Computed values

| formula | system | theory | remark | log10 of net reaction events per site per second at 150 °C, disregarding competing reactions | log10 of net reaction events per site per second at 250 °C, disregarding competing reactions | log10 of net reaction events per site per second at 350 °C, disregarding competing reactions |
|---|---|---|---|---|---|---|
| OH-terminated amorphous SiO2 (4.1 OH nm⁻²) | reaction O-H* + Hf(MeCp)2Me2 → O-Hf(MeCp)2Me* + CH4 (Hf(MeCp)2Me2 = dimethylbis(methylcyclopentadienyl)hafnium) at a full inhibitor layer of bis(dimethylamino)dimethylsilane (bound by SiMe2(NMe2)2 + H* → SiC4H12N* + C2H7N; 2.1 per nm²), less one molecule per cell,, 1.45 nm² cell, gas at 10 Pa | transition-state theory on HSE06-D3(BJ)//r2SCAN+rVV10 | not checked against measurements; one patch of a glass that a learned potential made; the reference layer relaxed to a lower form; the slab has a lower form; with estimated vibrations | -2.1 | -2.2 | -2.2 |